Calculated properties

Calculations on the reaction Ni* + F* + HI(g) → NiI* + HF(g) at a top Ni atom (originally bonded to 5 F) on NiF2(110) (1.20 nm² cell) with ωB97M-V//r2SCAN+rVV10 (remark: not checked against measurements) yield a ligand-uptake reaction energy of -0.41 eV.